When cubic Ta in Im-3m (relaxed [100] tensile loading at a fixed hydrostatic pressure of 8 GPa, with the pressurized crystal as the stress and strain reference) is calculated with RPBE (remark: not checked against measurements), the ideal tensile strength (first maximum of the true stress) is 14.3 GPa and the nominal tensile strain at the stress maximum is 16.6 %.
When cubic Ge in Fd-3m (tensile loading in the [221] direction, uniaxial stress state) is calculated with HSE06 on r2SCAN geometries (remark: the same calculation in r2SCAN missed its lab check; a rough estimate, from a coarse k-mesh), the theoretical tensile strength (estimated at the strain of the r2SCAN stress peak) is 14.8 GPa.